Simulation summary

At the MS1 level, Nb2CoAl4 [Cm] (spins ferromagnetic) (remark: doubtful: it includes the strain energy of another functional's geometry) shows an E_f of -0.29 eV per atom. At the PET-MAD-S 1.6 (machine-learned potential) level, tetragonal AgAuPd6 [#123] shows an E_f of -0.02 eV per atom. At the SevenNet-l3i5 (machine-learned potential) level, Hf3PtS6Se2 [C2/m] (remark: doubtful: it includes the strain energy of another functional's geometry) shows an E_f of -1.17 eV per atom. At the SevenNet-l3i5 (machine-learned potential) level, rhombohedral Zn2Pb2S3Te [#160] shows an E_f of -0.49 eV per atom. According to r2SCAN, tetragonal Fe4WCrTi6 [#139] has an E_f of -0.07 eV per atom. At the BLYP+D3(BJ) level, tetragonal CuCsC2 [#131] shows an E_f of 0.20 eV per atom. At the rev-vdW-DF2 level, trigonal Mo2Sn2S3Se5 [#156] shows an E_f of -0.37 eV per atom. At the OFR2 level, hexagonal CuSi [#194] shows an E_f of 0.41 eV per atom. At the rev-vdW-DF2 level, rhombohedral ordered SnS0.5Te0.5 [#166] shows an E_f of -0.42 eV per atom. According to MS1, tetragonal CrHf8 [#139] (remark: doubtful: it includes the strain energy of another functional's geometry) has an E_f of 0.18 eV per atom. According to r2SCAN, tetragonal Pb2Mn2Yb [#139] (remark: not the ground state; doubtful: it relaxed to a cell whose proportions differ from the given one's by over 8%) has an E_f of -0.17 eV per atom. At the r2SCAN level, monoclinic SnGa4Sb2Te [#8] shows an E_f of -0.18 eV per atom. At the HSE06 level, monoclinic SnAgCu4 [#5] shows an E_f of 0.02 eV per atom. At the HSE06 level, orthorhombic Ag5Mn [#65] shows an E_f of -0.02 eV per atom. At the HSE06+D3(BJ) level, triclinic C18H15ClF3NO [#1] (remark: doubtful: it includes the strain energy of another functional's geometry) shows an E_f of -0.28 eV per atom. At the HSE06 level, trigonal TiHf4SSe9 [#156] (remark: doubtful: it includes the strain energy of another functional's geometry) shows an E_f of -1.47 eV per atom. According to PET-OMat-S (machine-learned potential), orthorhombic ordered Ba0.25Ca0.75S [#65] (Imma-ordered) has an E_f of -2.08 eV per atom. According to RPA@PBEsol, cubic In4Fe [#229] (remark: doubtful: it includes the strain energy of another functional's geometry) has an E_f of 0.08 eV per atom. According to HSE06, monoclinic In2CaSiO6 [#9] has an E_f of -2.28 eV per atom. According to PBEsol, orthorhombic Ag4CaBaGe2S8 [#16] has an E_f of -0.75 eV per atom. According to PET-MAD-S 1.6 (machine-learned potential), trigonal ordered Sn0.2Si0.8C [#156] has an E_f of 0.00 eV per atom. According to LDA, tetragonal Al6CrZr [#123] has an E_f of -0.29 eV per atom. At the PET-OMat-S (machine-learned potential) level, cubic CuRu [#221] shows an E_f of 0.44 eV per atom. According to MACE-MPA-0 (machine-learned potential), orthorhombic U3O8 [#65] (relaxed from Cmmm) has an E_f of -3.39 eV per atom. In experiments on U3O8 (Amm2), the formation enthalpy is -3.368 eV/atom (298 K, combustion calorimetry).